Computed values

We ran r²SCAN+rVV10 with HSE06 band edges on a Cr atom occupying a Zn lattice site (Cr_Zn) in tetragonal MgZnSe2 (P-4m2) (alloy with ordered site occupancies) (remark: a charge may not be stable; this method missed its lab check) and found that its most positive stable charge state is 2 e.
We ran DD-PBE0 + transition-state theory with r²SCAN prefactors on interstitial H in amorphous In-Mg oxide (In:Mg = 5:1) (145-atom sample no. 2) (remark: a learned potential made the glass; the activation energy is too high, to judge by measurements on In-Ga-Zn oxides) and found that its activation energy for defect diffusion (charge +1, 100–400 °C) is 1.48 eV and its log₁₀(D₀ / cm² s⁻¹) for charge state +1, 100–400 °C is -0.9.
We ran rev-vdW-DF2 on the band of the antisymmetric Hf-Cl stretch of Cl bonded to Hf (mixed with the Hf-N stretch of NH2 bonded to Hf and Si; one mode per cell) at the reacting site after the step N-H* + HfCl4 → N-HfCl3* + HCl on amorphous Si3N4 slab bearing 4.3 NH2 and 4.3 NH per square nanometer of surface (supercell cross-section 1.2 nm²) (remark: such values missed their lab check in r2SCAN+rVV10; one small patch, and a learned potential made the glass; the product may have lower forms; less sure, as it couples to atoms that were held) and found that its harmonic frequency is 349 cm⁻¹.
We ran r²SCAN+rVV10//rev-vdW-DF2 on CHCHCHCHCCH2C* dissociation to CHCCHCHCCH2C* + H* at the (100) surface of iridium (remark: not checked against measurements) and found that its ΔE of reaction with adsorbates at infinite separation is -0.70 eV.
We ran HSE06-D3(BJ)//r²SCAN+rVV10 on the reaction O-TaCl4* + H2O → O-TaCl3(OH)* + HCl (co-reactant's ligand exchange; following O-H* + TaCl5 → O-TaCl4* + HCl; the grafted Ta is bonded to two O of the surface) on hydroxylated monoclinic HfO2(-111), with 2.3 terminal OH and 2.3 bridging OH per nm² (1.31 nm² cell) (remark: not checked against measurements; includes a rearrangement of the surface; the reference surface relaxed to a lower form; the surface rearranged as it relaxed) and found that its adsorption energy E_ads of the reactant (negative = exothermic) is -1.46 eV.
We ran ωB97M-V/SMD//B3LYP-D4 with no outer waters on [Co(SO4)(OH)(H2O)4] (solvent: water) (octahedral, singlet, ligand bound by 1 sulfuryl O; ligand, in any protonation state: sulfate) and found that its highest occupied orbital eigenvalue εH is -10.261 eV, its E_LUMO (possibly a diffuse state) is -0.347 eV, its solvation free energy (continuum model) is -232.1 kJ mol⁻¹ and its dipole moment μ is 18.79 D.
We ran ωB97M-V//r²SCAN+rVV10 on the reaction O-H* + O-Ti(OH)3* → (O)2Ti(OH)2* + H2O (condensation; following O-H* + TiCl4 → O-TiCl3* + HCl and then O-TiCl3* + H2O → O-TiCl2(OH)* + HCl and then O-TiCl2(OH)* + H2O → O-TiCl(OH)2* + HCl and then O-TiCl(OH)2* + H2O → O-Ti(OH)3* + HCl; the grafted Ti is bonded to two O of the surface) on hydroxylated anatase TiO2(001) surface with a terminal OH density of 4.7 nm⁻² (periodic surface cell, 1.28 nm²) (remark: not checked against measurements) and found that its reaction energy with products at infinite separation is 1.98 eV, its overall reaction energy to separated products, best site found is 0.62 eV, its pre-desorption reaction energy (to adsorbed products) is 0.37 eV and its desorption energy of the volatile product is 1.61 eV.
We ran HSE on a defect pair of C at an interstitial site and a Sb substitutional (C_i–Sb_Si) in diamond cubic silicon (Fd-3m) (ground-state structure at each charge state q) and found that its hydrostatic strain-induced shift in formation energy for charge state q = +1 at ΔV/V = -1.5%, with EF at the valence band maximum is 190 meV, its hydrostatic strain-induced shift in formation energy for charge state q = +1 at ΔV/V = +1.5%, with EF at the valence band maximum is -185 meV, its ΔEf at -2% biaxial strain in the (001) plane, lowest-energy defect orientation, q = +1, EF = E_VBM is 53 meV, its ΔEf at +2% biaxial strain in the (001) plane, lowest-energy defect orientation, q = +1, EF = E_VBM is -376 meV, its change in defect formation energy at -1% strain under uniaxial stress along [110] for charge state +1, most favorable orientation, Fermi level at the VBM is 23 meV and its change in defect formation energy at +1% strain under uniaxial stress along [110] for charge state +1, most favorable orientation, Fermi level at the VBM is -92 meV.
When the V_N–B complex in orthorhombic molybdenum mononitride (MoN) (Pnma) is calculated with RPBE on rescaled r²SCAN geometries (remark: not checked against measurements), the log10 of the vacancy-to-host-atom ratio at which half of the boron is trapped at 100 °C is -54.2, the log10 of the vacancy-to-host-atom ratio at which half of the boron is trapped at 400 °C is -30.0 and the log10 of the vacancy-to-host-atom ratio at which half of the boron is trapped at 800 °C is -18.8.
We ran r²SCAN ΔSCF on r²SCAN+rVV10 geometries on an O atom (bonded to C and Si; O-C 1.44 Å, O-Si 1.61 Å; one of 2 alike) of intact adsorbed Si(OEt)4 on clean Al(111) (at a coverage of 0.91/nm²) (remark: not checked against measurements) and found that its initial-state part of the O 1s shift (relative to O bonded to C and Si in gaseous Si(OEt)4, after adding the adsorbate-free surface's work function) is 1.61 eV.
When an O atom (bonded to 1 H at 0.97 Å and 3 Zr at 2.16 to 2.37 Å; bonded to the added H; 4.5 Å into the amorphous ZrO2 from the interface) at interstitial H (charge +1; 4.6 Å into the amorphous ZrO2 from the interface) in a stack of bilayer of a-ZrO2 on top of a-SiO2 is calculated with r²SCAN ΔSCF on HSE06 geometries (remark: atoms' shifts narrowly missed their lab check; one small model of the interface), the O 1s BE shift vs. the same atom without the defect is 2.38 eV.
When SiH(CH3)3* decomposition to Si(CH3)3* and H* on the (0001) face of ruthenium carrying 2.5 acetylacetonate groups per square nanometer (1.59 nm² cell, acac: acetylacetonate) is calculated with optB88-vdW//rev-vdW-DF2 (remark: the same calculation in rev-vdW-DF2 missed its lab check on clean surfaces' barriers; the barrier may be far too high, as the top wasn't joined to the reactant; no saddle, as the path falls straight to the products), the activation energy along the proposed path, from the adsorbed reactant is 0.30 eV.
We ran r²SCAN+rVV10 on Ca/Ti co-substituted GaN in the layered hexagonal phase, kept flat, with cation-site fractions of 8.33% and 8.33%, respectively (in-plane lattice fixed to that of wurtzite (0001) at -2% biaxial strain, one Ga40Ca4Ti4N48 special quasirandom structure) and found that its average AIM (Bader) charge of Ga is 1.66 e, its average AIM (Bader) charge of Ca is 1.40 e, its average AIM (Bader) charge of Ti is 2.06 e and its average AIM (Bader) charge of N is -1.67 e.
We ran TASK on r²SCAN geometries on β-Ga2O3 (space group C2/m) doped with 3.2×10²¹ cm⁻³ Ta (8.33% substitution on the Ga sublattice) (r2SCAN cell dimensions of the dopant-free crystal, periodic neutral dopants on 6-coordinate sites with O ligands, local point group m, spin-orbit effects excluded) (remark: not checked against measurements; dopant states pin the Fermi level, so the carrier count is an estimate) and found that its EF − EC is 1.193 eV.
When Hf at the coincidence interface of Mo(001) with TiN(001) (one solute atom per 0.79 nm², matched at 8:9 surface cells, rotated by 45°, TiN strained by -0.7% and -0.7%) is calculated with RPBE (remark: not checked against measurements; an idealized interface, with no sites tried inside the TiN), the segregation energy at the preferred site with respect to the substitutional position in bulk Mo (negative = exothermic) is -1.18 eV.
When a freestanding 3.15-nm-thick (100)-oriented thin film of cubic platinum dialuminide (PtAl2) (Fm-3m) (21 atomic layers, Al-terminated on both sides, T = 300 K, transport along [001]) is calculated with r²SCAN (remark: not checked against measurements), the ballistic Landauer conductance per unit width at μ − EF = -0.2 eV is 33.9 G₀/nm, the ballistic Landauer conductance per unit width at μ − EF = -0.1 eV is 33.3 G₀/nm, the ballistic Landauer conductance per unit width at μ − EF = +0.1 eV is 32.5 G₀/nm and the ballistic Landauer conductance per unit width at μ − EF = +0.2 eV is 31.6 G₀/nm.
We ran GGA-PBEsol on Y substituting for W at a ⟨100⟩ edge dislocation in cubic tungsten (W) (Im-3m) (slip vector ⟨100⟩ on (011), line sense along ⟨011⟩, one defect per 8.9 Å of dislocation length) and found that its nearest-neighbor distance of Y at the dislocation core is 2.61 angstrom, its Loewdin partial charge of the yttrium atom at the dislocation core is -0.14 e, its distance from the dislocation core center to the most stable site is 1.3 angstrom and its Voronoi excess volume of its most favourable core site before segregation is 24.5 %.
When a shorted capacitor of polar (Pca21) Hf0.5Zr0.5O2 (001) between Ta-ended TaN(111) electrodes (8 cation planes thick, ordered alloy, rock-salt TaN strained to fit the film, abrupt single-domain model, polarization counted from cubic fluorite, with 1 O removed for each outermost cation at its top interface, polarized away from the top interface) is calculated with RPBE on r²SCAN+rVV10 geometries (remark: the same calculation in HSE06 missed its lab check), the electron SBH at the interface on the tail side of the polarization vector is 1.34 eV, the electron Schottky barrier height with polarization pointing toward the interface is 1.67 eV, the EF − EV at the interface that the polarisation points away from is 2.82 eV and the hole Schottky barrier height with polarization pointing toward the interface is 2.50 eV.
We ran r²SCAN with half a core hole on an O atom (of a hydroxyl; neighbours Zn at 1.97 Å (which has 5 O), Zn at 2.03 Å (5 O), Zn at 2.10 Å (5 O); H at 0.969 Å; 0.97 Å from the defect) at interstitial H (charge +1; as a hydroxyl; nearest metals Zn at 2.4 Å, Zn at 2.5 Å, Zn at 2.6 Å, Zn at 2.6 Å and Zn at 2.7 Å) in amorphous In-Zn-O with In:Zn = 1:5 (remark: such values missed their lab check; a learned potential made the glass; includes a lasting rearrangement of the glass) and found that its O K-edge NEXAFS onset shift referenced to the same atom without the defect is 1.74 eV and its E_centroid(with defect) − E_centroid(without defect) for the same atom's O K-edge absorption is 1.75 eV.
When a K atom occupying a Sn lattice site (K_Sn) in alpha-stannous oxide (charge -1, atom: O with 3 Sn at 2.13 to 2.15 Å and 1 K at 2.61 Å, 2.6 Å from the defect) is calculated with PBEsol ΔSCF on r²SCAN geometries (remark: such values missed their lab check), the O 1s BE shift vs. pristine crystal is -0.52 eV.
When the bimolecular gas-phase insertion step SiHCl + CuCl → Cu(SiHCl2) is calculated with ωB97X-D3(BJ), the reacting Cu-Cl bond length in reactant 1 is 2.08 angstrom, the Mayer bond index for the Cu-Cl bond that reacts in the first reactant is 0.94 and the Hirshfeld charge of Cu in the first reactant is 0.42 e.
When the gas-phase abstraction reaction of SiH2I2 with GeH3 to give SiH2I and GeH3I is calculated with transition-state theory with Eckart tunneling on r²SCAN-D4//ωB97X-D3(BJ), the log10(k∞/cm³ molecule⁻¹ s⁻¹) at 100 °C is -13.8, the log10(k∞/cm³ molecule⁻¹ s⁻¹) at 200 °C is -13.6, the log10(k∞/cm³ molecule⁻¹ s⁻¹) at 300 °C is -13.5 and the log10(k∞/cm³ molecule⁻¹ s⁻¹) at 400 °C is -13.4.
We ran r²SCAN on an H atom (neighbours Ga at 1.74 Å (which has 4 O), Ga at 1.78 Å (4 O); nearest O at 2.43 and 2.44 Å) at an O vacancy holding one H (charge +1; as H on metal; the missing O was bonded to 3 Ga; nearest metals Ga at 1.8 Å, Ga at 1.8 Å, Ga at 2.0 Å, Zn at 2.9 Å and Ga at 3.0 Å) in amorphous Ga-Zn-O with Ga:Zn = 5:1 (remark: such values missed their lab check, which had only other elements; a learned potential made the glass) and found that its ²H NMR quadrupolar coupling parameter C_Q is 0.068 MHz and its EFG asymmetry parameter η is 0.04.
We ran r²SCAN on an O atom (bonded to 2 In and 1 Ga; to 3 In and 1 Ga without the defect; 3.09 Å from the defect) at interstitial H (charge -1; as a hydroxyl; nearest metals Ga at 2.7 Å, Zn at 2.7 Å, In at 2.8 Å, In at 3.0 Å and In at 3.2 Å) in In-Ga-Zn oxide (amorphous, 10:1:1 metal atomic ratio) (remark: such values missed their lab check; a learned potential made the glass; it may ionize in a larger cell; metals trap two of the electrons, and in HSE06 such forms are almost never as stable as charge +1; includes a lasting rearrangement of the glass) and found that its oxygen-17 quadrupolar coupling C_Q is 5.44 MHz and its EFG asymmetry parameter η is 0.43.